First-principles data

## orthorhombic MnCoAs (Pnma), double counting: fixed, kelvin: 600
r2SCAN+DMFT at 600 K with a fixed double counting, paramagnetic results
paramagnet's gap by DMFT: 0.0 eV
paramagnet's largest lasting local moment along one axis by DMFT: 3.29 μB
largest instantaneous local moment along one axis by DMFT: 3.51 μB